Formula  System  Functional  Remark  Bader charge of C (ground state) [e]  Bader charge of C (with the core hole, counting its charge) [e]  Adsorbate's gain of Bader electrons with the core hole (which overstates the charge transfer)
(101)-oriented α-cristobalite SiO2 with a single-silanol surface concentration of 4.9 × 10¹⁴ cm⁻²  C atom (in C7H11HfO2; bonded to 3 C and Hf) of the adsorbed product of the step O-Hf(MeCp)2(OMe)* + H2O → O-Hf(MeCp)(OH)(OMe)* + MeCpH (earlier: Hf(MeCp)2Me(OMe) binds at O-H and loses Me as CH4), adsorbate coverage of 0.61 per nm²  r²SCAN on r²SCAN+rVV10 geometries  the product may have lower forms  -0.22  -1.25  0.09